Simulation summary

HSE12 predicts that a film, in (110) orientation, of intermetallic TaPt (about 9 Å thick ({11-22} on the underlying hexagonal axes)) has an E_vac − EF of 4.5 eV. HSE06 hybrid DFT gives the (100) surface of BaScAu [P4/nmm] (9.6 Å film) an E_vac − EF of 2.4 eV. r2SCAN meta-GGA predicts that the (010) surface of ScNbP [Pnma] (7.1 Å film) has an E_vac − EF of 3.7 eV. DFT (PBEsol) predicts that an ordered Mg0.8Zn0.2In(101) slab [#123] (6.3 Å film) has an E_vac − EF of 4.0 eV. DFT (PBEsol) gives a film, in (111) orientation, of intermetallic PdIn2 (about 7 Å thick, with Cd for the outermost In) (remark: doubtful) an E_vac − EF of 3.9 eV. HSE06 hybrid DFT predicts that a (101) slab of manganese cobalt gallium carbide Mn2Co4Ga2C [#139] (4.2 Å film) (remark: doubtful) has an E_vac − EF of 4.5 eV. WC predicts that the (100) surface of SrRhBi [P21/m] (10.9 Å film) has an E_vac − EF of 2.6 eV. r²SCAN+SOC predicts that an intermetallic Y5Au4Al(110) slab [#123] (5.0 Å film) has an E_vac − EF of 3.4 eV.